{"formula": "GaN", "case": "substitutional Li on the Ga site neighboring substitutional Fe on the Ga site, charge 0, spin 5/2, about C1 symmetry, nucleus: Ga with 4 N at 1.94 to 1.95 Å, 3.21 Å from the atom with the most spin", "xc": "PBEsol on HSE06 geometries", "remark": "the ground state is unsure; may be spin-contaminated; not a gapped ground state in this method", "⁶⁹Ga nuclear quadrupole coupling eQV_zz/h [MHz]": 8.22, "spin-up minus spin-down electron count in the atom's Voronoi cell [electrons]": 0.023}
{"formula": "monoclinic Ga2O3", "case": "substitutional Li on the Ga site neighboring substitutional Ca on the Ga site, charge -2, spin 1/2, on the Ga site with 4 O at a mean 1.84 Å and the Ga site with 6 O at a mean 2.00 Å, about C1 symmetry, nucleus: Ga with 4 O at 1.78 to 1.89 Å, 3.01 Å from the atom with the most spin", "xc": "PBEsol on HSE06 geometries", "remark": "the sign means little, as η is near 1", "⁶⁹Ga nuclear quadrupole coupling eQV_zz/h [MHz]": 23.6}